Computed values

Calculations on As₂CuGa₃Te₂ (P4̄m2, tetragonal) with B1WC yield a calculated minimum direct band gap of 0.938 eV. Calculations on HfMg₂O₄ (Fd3̄m, cubic) (at 8 GPa) with GLLB-SC yield a calculated minimum direct band gap of 8.399 eV.